Computed values

[DFT-LDA] monoclinic SnCl2 in C2/m, 2D sheet, 1 layer: electron band mass = 0.49 mₑ
[rSCAN] tetragonal SiSe2 in P-4m2, 2D sheet, 3 layers: electron band mass = 0.24 mₑ
[DFT (PBEsol)] triclinic Cd4ZnHgTe6 in P1: electron band mass = 0.04 mₑ
[mBEEF] K2ScSbTe4 in P2/m: electron band mass = 0.24 mₑ